First-principles data

In5P2AsSb2 (R3m)
functional: PET-MAD-S 1.6 (machine-learned potential)
bulk modulus B0: 53 GPa

ordered In0.5Al0.5Se (C2/c, No. 15)
functional: PET-OMAD-S (machine-learned potential)
bulk modulus B0: 23 GPa

BaCu2O2 (I41/amd, No. 141)
functional: PET-OMAD-S (machine-learned potential)
bulk modulus B0: 74 GPa

Ag4Al (Immm)
functional: EAM (force field)
bulk modulus B0: 97 GPa

In6As5Sb (P3m1, No. 156)
functional: PET-MAD-S 1.6 (machine-learned potential)
bulk modulus B0: 54 GPa

ZrOSe (P4/nmm, No. 129)
functional: DFT (PBEsol)
bulk modulus B0: 160 GPa

Mg4PdSn (I422, No. 97)
functional: HSE06 hybrid DFT
bulk modulus B0: 58 GPa

MgPd2Ag3 (P6/mmm)
functional: HSE06 hybrid DFT
bulk modulus B0: 91 GPa

BaRhGa (P4/nmm, No. 129)
functional: HSE06 hybrid DFT
bulk modulus B0: 22 GPa

BeMgCd2Se4 (P-42m, No. 111)
functional: MACE-MPA-0 (machine-learned potential)
bulk modulus B0: 49 GPa

HgZn3SeTe3 (P3m1, No. 156)
functional: Stillinger-Weber (force field)
bulk modulus B0: 54 GPa

CuHg2AlSe4 (I-4, No. 82)
functional: SevenNet-l3i5 (machine-learned potential)
bulk modulus B0: 50 GPa

In4NP2As (R3m, No. 160)
functional: PET-MAD-S 1.6 (machine-learned potential)
bulk modulus B0: 71 GPa

Mg3Sr (Fm-3m, No. 225)
functional: DFT (PBEsol)
bulk modulus B0: 28 GPa

gamma-copper iodide (F-43m, No. 216)
functional: PET-OMAD-S (machine-learned potential)
bulk modulus B0: 49 GPa
measured: bulk modulus 35.5 GPa

NbMoSi (Fmmm, No. 69)
functional: DFT (PBEsol)
bulk modulus B0: 228 GPa